Simulation summary

Formula, Space group, System, Theory, Remark, Result
rutile GeO₂, "P4₂/mnm, tetragonal", "Ag at the Ge position, charge -1, spin 1, about D2h symmetry, nucleus: O with 2 Ge at 1.82 to 1.84 Å and 1 Ag at 2.06 Å, 2.06 Å from the atom with the most spin, mean of 4 alike", DD-PBE0 on HSE06 geometries, -, isotropic ¹⁷O hyperfine coupling a -41.5 MHz; axial ¹⁷O hyperfine coupling b (A∥ = a + 2b) -15.1 MHz; quadrupole coupling eQVzz/h of ¹⁷O 8.21 MHz; net spin on the atom (in its Voronoi cell) 0.169 electrons
c-BN, -, "interstitial H atom, total spin moment of 1 μB in the 0 charge state and 0 μB in the -1 charge state, with a metastable structure in the -1 charge state", HISS, -, mass-weighted displacement ΔQ between the charge states (0/-1) 0.89 amu^½ Å; largest displacement of an atom between the charge states (0/-1) 0.17 Å
intermediate in the aqueous oxidation of the Si-Si bond of SiH3-SiH3 (a cluster model of silicon) by H2O2, -, "6 further explicit waters, etchant at 1 mol/L, multistep oxidation; at this point: adduct", ωB97M-V/SMD//B3LYP-D4, -, Si-Si Wiberg bond order (bond to the leaving group) 0.95; intrinsic atomic orbital charge on the central Si 0.50 e; intrinsic atomic orbital charge on the leaving Si 0.33 e; Si-O Wiberg bond order (new bond) 0.28
short-circuited Cu(111)/HfO₂(001)/Cu(111) capacitor with a polar Pca2_1 film, -, "film: 8 cation layers, single domain, electrodes: FCC Cu strained to film, interfaces: abrupt, polarization reference: cubic fluorite", LDA on r2SCAN+rVV10 geometries, the same calculation in HSE06 missed its lab check; the electrode is strained by up to 5.3%, hole barrier (interface that the polarization points toward) 1.77 eV
layered hexagonal (held flat) GaN with Cr on 16.7% of the cation sites, -, "stress-free, one quasi-random Ga40Cr8N48 cell", HSE06 on r2SCAN+rVV10 geometries, this method missed its lab check, calculated band gap (counting any defect levels) 1.9 eV
TiN, "Fm3̄m, cubic", "open step along [112̄] on the Ti-terminated (111) surface, unreconstructed, one layer high, from the vicinal (243) surface with terraces 8.9 Å wide, lowest-energy edge termination in PBEsol at midway chemical potentials, whose least coordinated atom is Ti with 3 neighbours, with 1 more N atom per period than the crystal and its terraces would have, mean over the Ti atoms with 3 neighbours within 2.53 Å", DFT-PBEsol, -, outward displacement from the bulk site (normal to the vicinal surface) -0.14 Å; mean change in its bond lengths from the bulk -5.0 %; centre of its occupied d states (relative to the Fermi level) -2.67 eV
"In-Ga-Zn oxide (amorphous, 1:4:1 metal atomic ratio)", -, "O atom (bonded to 3 Ga; 2.79 Å from the defect) at an O vacancy (charge +2; the missing O was bonded to 1 In and 2 Ga; nearest metals Ga at 2.6 Å, In at 2.6 Å, Ga at 2.8 Å, Ga at 3.0 Å and Ga at 3.2 Å)", LAK on r2SCAN geometries, such values missed their lab check; a learned potential made the glass, quadrupole coupling C_Q of ¹⁷O 4.74 MHz
"hydroxylated α-Al2O3(0001), with 15.3 bridging OH per nm²", -, "band of the bend of OH bonded to two Al (mixed with the bend of OH bonded to two Al and Ti; the 2nd highest in wavenumber of 3 such; one mode per cell) at the reacting site after the step O-SiMe3* + TiCl4 → O-TiCl3* + SiMe3Cl (earlier: SiMe3(NMe2) binds at O-H and loses NMe2 as HNMe2), 1.4 nm² cell", DFT-PBEsol, "such values missed their lab check in r2SCAN+rVV10; the product may have lower forms; less sure, as it couples to atoms that were held", harmonic wavenumber 818 cm-1
(101)-oriented alpha-cristobalite SiO₂ with a silanol number of 4.9 OH/nm2 (all single silanols), -, "reaction O-H* + Si(NMe2)4 → O-Si(NMe2)3* + HNMe2 (first ligand exchange), 1.63 nm² supercell", HSE06-D3(BJ)//r2SCAN+rVV10, r2SCAN+rVV10 missed its lab check on barriers, "activation barrier (from the adsorbed state) 0.92 eV; transition-state energy (relative to the separated reactants) -0.08 eV; reverse barrier (from the adsorbed products) 1.57 eV; overall barrier (largest rise from any state to a later one, desorption included) 0.92 eV"
As located at the Σ7 (321)[1̄11] symmetrical tilt grain boundary in body-centred cubic Mo, -, 1 solute atom per 0.93 nm², RPBE, only its sign in r2SCAN was checked against measurements, Rice-Wang change in the work of separation per solute atom (negative if embrittling) (solute at its most stable site on either fracture surface) -1.68 eV
amorphous phase of TiSi₂O₆, -, "one Cl2 molecule, at one cell's bottleneck, in a ring of 7 Si and 7 O atoms, centred 1.69 Å from the nearest atom of the undisturbed glass, closest contact Cl to O 2.75 Å", PBE0-D3(BJ) on r2SCAN+rVV10 geometries, "not checked against measurements; a learned potential made the glass; for the intact gas, which may also react with the glass", "barrier to permeation (highest point of the easiest path through the glass, relative to the free gas) 1.76 eV; barrier to diffusion (highest point of the easiest path through the glass, relative to the lowest site) 2.41 eV"
non-crystalline Ga-Zn oxide of metal composition Ga:Zn = 1:5, -, "O atom (bonded to 5 Zn; 2.42 Å from the defect) at an O vacancy holding one H (charge +1; as H on metal; the missing O was bonded to 4 Zn; nearest metals Zn at 1.9 Å, Zn at 2.0 Å, Zn at 2.0 Å, Zn at 2.4 Å and Zn at 3.1 Å)", LAK on r2SCAN geometries, such values missed their lab check; a learned potential made the glass, quadrupole coupling C_Q of ¹⁷O 1.37 MHz